Computed values

1. monoclinic Ta4Cu2O11 [C2/c]: DFT-HSE06 ΔEf -2.49 eV/atom
2. orthorhombic Al2Sr2O5 [Pbca]: DFT-r2SCAN ΔEf -3.24 eV/atom
3. Rh3S8 [R-3]: DFT-r2SCAN ΔEf -0.49 eV/atom
4. monoclinic Ti8C4N3 [C2/m]: DFT-PBEsol ΔEf -1.33 eV/atom
5. tetragonal CuSr2N2 [I4/mmm]: DFT-r2SCAN ΔEf -0.56 eV/atom
6. monoclinic ZnSr2TeO6 [C2/m]: DFT-r2SCAN ΔEf -2.25 eV/atom
7. manganochromite (Cr2MnO4): DFT-r2SCAN ΔEf -2.35 eV/atom
8. rhombohedral TiSc8N6 [R-3]: DFT-r2SCAN ΔEf -1.71 eV/atom
9. monoclinic TiMg3BaN4 [Cm]: DFT-r2SCAN ΔEf -1.20 eV/atom
10. tetragonal MnTi2 [I4/mmm]: DFT-r2SCAN ΔEf -0.06 eV/atom
11. monoclinic V2Ga4O9 [C2/c]: r2SCAN+U ΔEf -2.26 eV/atom
12. monoclinic PdMgSr3 [Cm]: DFT-r2SCAN ΔEf -0.25 eV/atom